DFT results

At the GGA-PBEsol level, GaAl2N3 (space group Imm2) shows a formation energy from the elements of -1.21 eV atom⁻¹. At the HSE06 level, CaScNi2Ga2 (space group P-3m1) shows an average DOS within approximately ±0.2 eV of the Fermi level of 0.568 states/eV per atom. According to GGA-PBEsol, MgHgSe2 (space group P21/m) (remark: without LO-TO splitting) has a maximum zone-center phonon frequency (no LO-TO splitting) of 316 cm-1. At the MACE-MPA-0 (machine-learned potential) level, MnFeB2 (space group Amm2) (+4.5% biaxial strain in the (001) plane, other dimensions held) shows an energy relative to the unstrained structure of 42.33 meV/atom and an average of the two in-plane principal stresses (tension taken as positive) of 17.46 GPa. At the sX-LDA level, WHf2S5Te (space group P3m1) shows a computed E_gap of 0.00 eV. At the HSE06+D3(BJ) level, TaNb3Se2 (space group P4mm) shows an average DOS within approximately ±0.4 eV of the Fermi level of 0.378 states/eV per atom. At the GGA-PBEsol level, ScAlN2 (space group I41/amd) (remark: doubtful) shows a ⟨ε∞⟩ of 8.049 and a polarization-averaged long-wavelength refractive index of 2.837. According to SCAN+rVV10, BaSrSeTe (space group R3m) has an atomic volume of 36.6 Å^3/atom.